{"compound": "Sc6N5", "space_group": "C2/m", "system": "(110) surface, 13.6 Å film", "method": "r2SCAN", "electronic DOS in a window of about ±0.2 eV centered on the Fermi energy [states/eV per atom]": 0.424}
{"compound": "Rh3CrAs4", "space_group": "Pm", "method": "HSE06", "theoretical E_gap [eV]": 0.00}